DFT results

* ordered In0.5Ga0.5S [Cm, no. 8], ultrathin sheet, 3 layers: rev-vdW-DF2 (remark: doubtful) ionization energy 5.8 eV
* Al3B2P4As [Cm], (010) surface, 3.6 Å film: DFT (LDA) ionization energy 5.7 eV
* NaLi2LaP2 [P-3m1, no. 164], (11-20) face, 4.3 Å film: MS0 ionization energy 3.8 eV
* Cd4ZnS5, (010) film, about 10 Å thick ({110} on the underlying cubic axes): DFT-r2SCAN ionization energy 6.1 eV